{"formula": "trigonal PtNiSi", "sg": "P3m1", "case": "+1.2% [1-100] uniaxial strain", "xc": "PBEsol", "electron-phonon coupling constant λ": 0.259, "mean free path le of conduction electrons at 300 K [nm]": 10.80}
{"formula": "tetragonal ScCuAg2", "sg": "P4mm", "xc": "PBEsol", "lowest zone-center optical phonon frequency (negative if imaginary) [cm-1]": 125.6}